[revTPSS] SrMg2Al2 (space group Cm): theoretical energy gap = 0.0 eV
[HSE06@PBE] GaAlAs2 (space group R3m), on the lattice of GaAlP2: theoretical energy gap = 1.9 eV
[r²SCAN] Ga3N2P (space group P3m1), -3% biaxial strain in the (0001) plane: theoretical energy gap = 0.0 eV
[HSE] SrMg2Bi2 (space group P-3m1), on the lattice of CaMg2Bi2: theoretical energy gap = 1.1 eV
[HSE06@PBE] strontium carbide (SrC2) (space group I4/mmm), on the lattice of CaC2: theoretical energy gap = 2.3 eV
[DFT-LDA] wurtzite indium nitride (space group P63mc), +0.5% biaxial strain in the (0001) plane: theoretical energy gap = 0.0 eV; vs lab value: unstrained InN (wurtzite, P63mc): band gap = 0.7 eV (298 K, approximate)
[DFT-LDA] Ca2ZrTiO6 (space group I4/m), on the lattice of Sr2ZrTiO6: theoretical energy gap = 2.6 eV
[HSE06@PBE] Ga6AsN5 (space group P31m), -1.2% biaxial strain in the (0001) plane: theoretical energy gap = 2.1 eV
[optB86b-vdW] Ba2ZrGeO6 (space group Amm2): theoretical energy gap = 2.2 eV
[HSE06@PBE] Y2HfGeO7 (space group Cm), -0.8% uniaxial strain along [010]: theoretical energy gap = 6.1 eV
[HSE] ordered MgSn0.5Si0.5N2 (space group I-42m): theoretical energy gap = 2.7 eV
[GGA-PBEsol] InGa2AlO6 (space group R3), +3% uniaxial strain along [0001], other dimensions held: theoretical energy gap = 2.4 eV
[GGA-PBEsol] ordered TiNbSi1.25Ge0.75 (space group Pm), +0.75% uniaxial strain along [100]: theoretical energy gap = 0.0 eV
[r²SCAN] Mn2BiCl (space group P3m1), at 1.5 GPa: theoretical energy gap = 0.2 eV
[HSE06@PBE] Ca2OsH6 (space group Fm-3m), on the lattice of Sr2OsH6: theoretical energy gap = 3.8 eV
[GGA-PBE] Sc2Ta2Al3 (space group P6/mmm): theoretical energy gap = 0.0 eV